First-principles data

- TaMo₄S₁₀ (P1), (010) facet, top layer 5 S, then TaMo₄: r²SCAN+rVV10 WF 6.12 eV